Computed values

Crystal & System & Theory & Remark & Bader atomic charge q(Al) in the electronic ground state [e] & Al Bader charge (core-hole state, incl. hole charge) [e] & Number of electrons gained by the adsorbate on core-hole formation from Bader analysis, which overestimates the charge transfer \\
\hline
hydroxylated monoclinic HfO2(-111), with 2.3 terminal OH and 2.3 bridging OH per nm² & Al atom (bonded to C and 2 Cl, and to 2 O of the surface) of intact adsorbed AlMeCl2, coverage 0.76 per nm² & r2SCAN on r2SCAN+rVV10 geometries & a bond of the surface opens & 2.41 & 2.58 & 0.30 \\